Calculated properties

Task: estimate the hybrid DFT (HSE06) result for Pd2Sn (P-62m) (remark: doubtful: it includes the strain energy of another functional's geometry).
Answer: formation energy from the elements -0.74 eV per atom

Q: What does rMS-RPBEl give for CsCl-type DyCd (remark: doubtful: it includes the strain energy of another functional's geometry)?
A: The formation energy from the elements is -0.24 eV per atom.

Q: What does DFT (PBEsol) give for CoPtNi2Al2 (P4mm)?
A: The formation energy from the elements is -0.44 eV per atom.

Task: estimate the PET-OMat-S (machine-learned potential) result for LiBa2AlS4 (P2_1/m).
Answer: formation energy from the elements -1.72 eV per atom

Q: What does DFT (LDA) give for Pt7ZnSi2 (I4/mmm) (remark: doubtful: it includes the strain energy of another functional's geometry)?
A: The formation energy from the elements is -0.54 eV per atom.

Q: What does PET-OMat-S (machine-learned potential) give for ZrMnGe2 (P4/nmm)?
A: The formation energy from the elements is -0.51 eV per atom.

Q: What does DFT (LDA) give for PbGe3STe3 (Cm)?
A: The formation energy from the elements is -0.17 eV per atom.

Task: estimate the DFT (PBEsol) result for Ta7Cr6 (R-3m).
Answer: formation energy from the elements -0.04 eV per atom